We ran HISS on a near-interface O dangling bond back-bonded to two Al for amorphous Al₂O₃ on monolayer WSe₂ (1.5 Å into the amorphous Al2O3 from interface 1, Fermi level at the VBM of monolayer WSe2, against H2 molecules) (remark: one site in one model; not checked against measurements) and found that its defect formation energy from the H-passivated site, charge state -1 is 1.47 eV.

When gas-phase silyl group transfer between ZrF₄ and Si₂H₆ producing Zr(SiH₃)F₃ and SiH₃F is calculated with r2SCAN-D4//ωB97X-D3(BJ) (remark: not checked against measurements), the H(TS) − H(separated reactants) at 298 K on the singlet (S = 0) surface is 128.5 kJ mol⁻¹.

We ran optB88-vdW//rev-vdW-DF2 on the reaction RhCp(CO)2* → RhCp(CO)* + CO* on Al/Rh-terminated RhAl(110) (remark: the same calculation in rev-vdW-DF2 missed its lab check) and found that its activation barrier relative to the adsorbed reactant is 0.23 eV and its Ea,app (from the gas-phase reactant) is -2.35 eV.

When SiGe (space group F-43m) doped with 2.2×10²⁰ cm⁻³ In occupying 0.926% of the Si sublattice (chemically ordered alloy, periodic neutral impurities, r2SCAN lattice of the undoped host, spin-orbit coupling neglected) is calculated with LAK on r2SCAN geometries (remark: not checked against measurements), the Fermi level penetration into the valence band (rigid bands of the pure host, same hole density) is 0.134 eV and the density of states at EF with the host bands unperturbed and EF shifted to give the same hole concentration is 2.5e+21 per eV per cm³.

We ran transition-state theory on rev-vdW-DF2//r2SCAN+rVV10 on methoxo(methyl)bis(methylcyclopentadienyl)hafnium adsorbed on a full inhibitor layer of aniline (bound by aniline + OH* → C6H6N* + H2O; 4.2 per nm²) on a-HfO₂ with an OH site density of 6.7 sites/nm² (1.19 nm² surface unit cell) (remark: not checked against measurements; one patch of a glass that a learned potential made; with estimated vibrations) and found that its log10(k_des/s⁻¹) for molecular desorption at 150 °C is 11.8.

When the second intermediate in the aqueous cleavage of the Si-O bond of Si(OH)3-OTi(OH)3 (a cluster model of a silicate of Ti) by H3PO4 (3 further explicit waters, etchant at 1 mol/L, associative path; at this point: adduct) is calculated with ωB97M-V/SMD//B3LYP-D4, the Si-O WBO (bond to leaving group) is 0.43, the IAO-derived charge of the silicon center is 1.88 e and the IAO-derived partial atomic charge on the O being displaced is -0.79 e.

When B3-type AlN with cation-site occupancies of 33.3% Mg and 16.7% Ta (no applied stress, one SQS realization with cell contents Al₂₄Mg₁₆Ta₈N₄₈) is calculated with r2SCAN+rVV10, the unit-cell volume per cation site is 23.58 Å^3.

When the removal of one surface atom as Mo(g) on N adsorbed on clean Mo(100), coverage 15.2 nm⁻² (surface unit cell of 0.79 nm²) is calculated with rev-vdW-DF2//r2SCAN+rVV10 (remark: not checked against measurements; a rebuilt layer, which a real surface needn't reach; an upper bound; r2SCAN+rVV10's magnetism here may be an artefact), the ΔE_rem (minimum over sites found, any ligands supplied by the surface) is 6.66 eV.

We ran PBEsol ΔSCF on r2SCAN+rVV10 geometries on a Ta atom (bonded to 5 Cl, and to O of the surface) of intact adsorbed TaCl5 on hydroxylated α-quartz SiO₂(0001) (9.7 geminal OH/nm²) (coverage = 0.70/nm2) (remark: not checked against measurements; less sure for a transition metal in a compound) and found that its ΔBE(Ta 4f7/2) vs. gas-phase TaCl₅ (reference Ta bonded to 5 Cl) is -0.88 eV.

When an O atom (bonded to 1 Ga and 2 Zn; 2.74 Å from the defect) at interstitial H (charge -1; as H on metal; nearest metals Ga at 1.6 Å, Zn at 2.4 Å, Ga at 3.3 Å, Zn at 3.4 Å and Zn at 3.5 Å) in low-density amorphous InGaZnO₄ (4.75 g/cm³) is calculated with LAK on r2SCAN geometries (remark: such values missed their lab check; a learned potential made the glass; usually not the lowest form at this charge), the NQCC C_Q for ¹⁷O is 5.27 MHz.

When the reaction Hf(NMe2)4 → C8H23HfN4* + H* (by C-H scission; Hf(NMe2)4 = tetrakis(dimethylamido)hafnium) at a full inhibitor layer of 2,2,6,6-tetramethyl-3,5-heptanedione (enol) (bound by Hthd → C11H19O2* + ½ H2; 1.9 per nm²), less one molecule per cell, on pristine Ru(0001) (1.57 nm² supercell, gas pressure 10 Pa) is calculated with transition-state theory on r2SCAN+rVV10 (remark: not checked against measurements; assumes that the H is carried off; with estimated vibrations), the log10(net TOF / s⁻¹) at 150 °C, without competing reactions is 4.0, the log10(net TOF / s⁻¹) at 250 °C, without competing reactions is 2.4 and the log10(net TOF / s⁻¹) at 350 °C, without competing reactions is 0.9.

When the aqueous conversion of [Cu(C3H4N2)(OH)] (linear, singlet, ligand bound by 1 ring N, protonated at ring N) to [Cu(C3H3N2)(H2O)2] (T-shaped, singlet, ligand bound by 1 ring N) (balanced by liquid water; ligand, in any protonation state: imidazole) is calculated with LC-ωPBE-D3(BJ)/SMD//B3LYP-D4 with no outer waters (remark: not checked against measurements), the standard Gibbs energy difference (products − reactants) at 25 °C is 43.5 kJ mol⁻¹.

We ran rev-vdW-DF2//r2SCAN+rVV10 on an inhibitor layer of pyridine (bound by pyridine + H* → C5H6N*) on amorphous WO₃, OH coverage 4.1 nm⁻² (native WOx model) (1.46 nm² surface unit cell) (remark: r2SCAN+rVV10 missed its lab check on layers' densities and losses; one more molecule would fit; one patch of a glass that a learned potential made; this layer may not form) and found that its ΔE per molecule added, θ = 0.7 → 1.4 nm⁻² is -1.01 eV and its ΔE per molecule added, θ = 1.4 → 2 nm⁻² is -0.67 eV.

We ran DFT-PBEsol on perovskite CaTiO3 with 5 Hf for Ti in 8 formula units (one quasi-random cell, stress-free, space group P1, pseudocubic axes a ≤ b ≤ c) (remark: not checked against measurements; includes local shifts around the defects) and found that its average polar displacement of Ti along a is 0.000 Å, its mean Ti polar displacement ⟨ub⟩ is 0.080 Å and its mean Ti polar displacement ⟨uc⟩ is 0.077 Å.

When interstitial N at the Σ3 (112)[1-10] symmetric tilt grain boundary in CsCl-type NiAl (2.49 solute atoms per nm²) is calculated with DFT (r2SCAN), the minimum N-Ni distance is 1.90 Å, the minimum N-Al distance is 1.90 Å, the Bader-analysis charge state of the nitrogen solute (negative = electrons gained) is -2.30 e and the extra boundary-normal displacement of the grains compared with the clean boundary (positive = expansion) is 0.09 Å.

We ran scalar-relativistic r2SCAN on a two-atom system of uncharged Se and In in free space (state: lowest found, energy reference: free atoms) (remark: not checked against measurements) and found that its potential energy of interaction with the atoms 0.8 Å apart is 498.4 eV, its potential energy of interaction with the atoms 0.9 Å apart is 303.8 eV, its potential energy of interaction with the atoms 1 Å apart is 186.6 eV, its potential energy of interaction with the atoms 1.1 Å apart is 116.8 eV, its potential energy of interaction with the atoms 1.2 Å apart is 74.36 eV and its potential energy of interaction with the atoms 1.3 Å apart is 47.70 eV.

We ran DFT (r2SCAN) on C(Si) in C54 titanium disilicide [Fddd] (remark: not checked against measurements) and found that its V_rel is -6.4 Å^3, its dE_f/dε for biaxial strain in the (001) plane, tension positive is 69 meV/% and its dE_f/dε (uniaxial stress ∥ [100], tensile ε > 0) is 20 meV/%.

When the gas-phase DI channel e⁻ + GaH₂I → 2e⁻ + GaH₂⁺ + I is calculated with CCSD(T)//ωB97X-D3(BJ) (remark: not checked against measurements), the thermodynamic threshold (T = 0 K) is 10.25 eV.

We ran hybrid DFT (HSE06) on B on Si's site next to interstitial Cr in diamond cubic Si [Fd-3m] (charge +1, spin 2, about Cs symmetry, nucleus: Si with 4 Si at 2.35 to 2.36 Å, 4.81 Å from the atom with the most spin, mean of 3 alike) (remark: the isotropic part lacks core polarization) and found that its ²⁹Si principal hyperfine coupling constant (smallest in magnitude) is -4.73 MHz, its middle principal silicon-29 HFC value by magnitude is -4.85 MHz and its ²⁹Si HF tensor principal value Aii (largest in magnitude) is -6.84 MHz.

We ran dielectric-dependent range-separated hybrid r2SCAN on P_ad on free-standing ML phosphorene and found that its charge state with the lowest formation energy at midgap EF is 0.00 e, its highest thermodynamically stable charge state is 1 e and its lower limit of the stable charge-state range is -1 e.

We ran rev-vdW-DF2 on the reaction Ta(N(CH3)2)3(NH2)* → Ta(HN(CH3)2)(N(CH3)2)2(NH)* on N-terminated ε-TaN(10-11) and found that its length of the breaking N-H bond in the transition state is 1.35 Å, its d(N–H) at the transition state for the incipient bond is 1.37 Å, its TS imaginary mode frequency with a frozen slab (absolute value) is 1525 1/cm, its Q_ads^TS (Bader, net) is -0.24 e and its ΔZPE‡ (forward) is -0.16 eV.

When Tiᵢ in β-silicon nitride (charge +2, spin 1, about S6 symmetry, nucleus: N with 3 Si at 1.70 to 1.73 Å, 4.47 Å from the atom with the most spin, mean of 6 alike) is calculated with hybrid DFT (HSE06), the ¹⁴N Fermi contact hyperfine constant is 0.34 MHz, the ¹⁴N dipolar HFCC A_dip (A∥ = A_iso + 2A_dip) is 0.11 MHz, the ¹⁴N NQCC is -2.39 MHz, the asymmetry parameter of the electric-field-gradient (EFG) tensor is 0.05, the Voronoi spin population of the atom is 0.002 electrons and the spin-up minus spin-down p occupation in the atom's PAW sphere is 0.001 electrons.

We ran hybrid DFT (HSE06) on a Ga vacancy containing extra H near the interface of amorphous HfO₂ on amorphous InGa₃Zn₂O₈ (within non-crystalline InGa₃Zn₂O₈, 3.0 Å from interface no. 1) (remark: one site in one model; shallow levels aren't counted; the passivant doesn't stay bonded at the defect; the defect moves or rebonds away from this site; includes a wider rearrangement of the stack; its depth differs with its charge) and found that its stable defect charge at EF − EV = 0, with EV that of a-InGa₃Zn₂O₈ is 4 e and its equilibrium charge state at EF = EC in a-InGa₃Zn₂O₈ is -2 e.

We ran DFT-PBEsol on S substituting for Co at the coincidence interface of Si-terminated CoSi2(111) with Ta-terminated WC-type TaN(0001) (1 solute per 0.86 nm², 7:12 surface unit cell match, twist angle 10.9°, TaN strain -2.2% and -2.2%) (remark: the same calculation in r2SCAN missed its lab check; an idealized interface, with no sites tried inside the TaN; the conductor would break within itself first) and found that its Rice-Wang ΔW_sep per solute, solute retained on the cleaved CoSi₂ surface (< 0 embrittling) is -1.82 eV.